Task: estimate the SCAN+rVV10 result for Co₂Ag₃Cu₃ (space group Amm2) (remark: doubtful: it includes the strain energy of another functional's geometry).
Answer: formation energy 0.24 eV per atom

Task: estimate the r2SCAN meta-GGA result for Ba₂AlP₂ (space group Cmc2₁) (in the unit cell of Ba₂InP₂).
Answer: computed band gap 0.00 eV

Task: estimate the HSE06 hybrid DFT result for Pb3ZnS4 (space group Pmn21).
Answer: computed smallest direct gap 1.717 eV

Task: estimate the HSE06 hybrid DFT result for MgZr₂Pt₄Zn (space group R3̄m) (R3̄m ordering, 50% unlike pairs) (remark: doubtful: it includes the strain energy of another functional's geometry).
Answer: energy relative to the R-3m order with 100% unlike pairs 32.45 meV/atom